A vacancy on the S sublattice in KAg5S3 (space group P-62c, hexagonal) (Wyck. 6h, x/a = 0.09, y/b = 0.87, z/c = 0.25) was studied in r2SCAN with HSE06 band edges (remark: further charges may be stable), where its zero phonon line (electron capture at charge +1) equals 0.86 eV, its relaxation energy (electron capture at charge +1) equals 0.27 eV, its mean phonon energy (electron capture at charge +1) equals 17 meV, its lower bound on the Huang Rhys factor (electron capture at charge +1) equals 16.0, its classical barrier to nonradiative capture (electron capture at charge +1) equals 0.32 eV and its emission peak if radiative (electron capture at charge +1) equals 0.59 eV. The (10-10) surface of 8H-SiC (space group P63mc) (ending in SiC (out of Si3C3) over Si2C2 (out of Si3C3) and Si2C2) was studied in r2SCAN, where its work function equals 4.94 eV. Experimentally, SiC (hexagonal (listed as wurtzite), P63mc) has a work function of 4.4 eV. Tm6Ni2Ga(011) surface (space group Immm, orthorhombic) (outermost layer Tm, subsurface Ni and 2 Tm) was studied in r2SCAN, where its work function equals 3.09 eV. A neutral vacancy on the As sublattice in Ca3Pd4As4 (space group Immm, orthorhombic) (4i, frac. coords. 0 0 0.45, μ_As at the As-rich limit) was studied in r2SCAN, where its unrelaxed formation energy equals 2.35 eV and its change of net moment equals 0.0 μB. Within r2SCAN, BaAg6F12(10-11) surface (space group R-3m, rhombohedral) (outermost layer half a plane of BaF2, subsurface F) is found to have a work function of 5.91 eV. Within r2SCAN+rVV10 with HSE06 band edges, Mg-site Al in ordered Mg0.75Zn0.25Te (space group P-43m, cubic) (remark: further charges may be stable) is found to have a transition level above valence band (+1/-1) of 2.60 eV and a transition level below conduction band (+1/-1) of 0.23 eV. H in an interstitial position in RbLiMoO4 (space group Cc, monoclinic) was studied in r2SCAN with HSE06 band edges, where its zero phonon line (hole capture at charge 0) equals 4.12 eV, its relaxation energy (hole capture at charge 0) equals 1.30 eV, its mean phonon energy (hole capture at charge 0) equals 71 meV, its lower bound on the Huang Rhys factor (hole capture at charge 0) equals 18.3, its classical barrier to nonradiative capture (hole capture at charge 0) equals 1.53 eV and its emission peak if radiative (hole capture at charge 0) equals 2.82 eV. Within r2SCAN+rVV10, ScAs3S6(10-1) surface (space group P21/m, monoclinic) (outermost layer As, subsurface S and S, from the bulk band edges) is found to have an ionization energy of 5.14 eV. Within r2SCAN+rVV10 with HSE06 band edges, 3R-MoTe2 is found to have a p type limit above valence band of -0.87 eV and a n type limit below conduction band of -0.63 eV. A vacancy on the F sublattice in Sr2TeF2 (space group I4/mmm, tetragonal) (in the growth environment that most promotes this defect) was studied in r2SCAN with HSE06 band edges, where its formation energy with Fermi level at valence band top (charge +1) equals -1.04 eV, its formation energy with Fermi level at valence band top (charge 0) equals 0.46 eV and its formation energy with Fermi level at valence band top (charge -1) equals 3.38 eV. Within r2SCAN with HSE06 band edges, Cu-site vanadium in CuPdSbS3 (space group P212121, orthorhombic) (remark: further charges may be stable) is found to have a unpaired electrons (charge +2) of 2, a unpaired electrons (charge +1) of 3 and a unpaired electrons (charge 0) of 4. Antisite Cu on the Li sublattice in LiCuCO3 (space group P21/c, monoclinic) was studied in r2SCAN with HSE06 band edges, where its transition level above valence band (+1/0) equals 1.11 eV, its transition level below conduction band (+1/0) equals 2.45 eV, its transition level above valence band (0/-2) equals 2.50 eV and its transition level below conduction band (0/-2) equals 1.06 eV.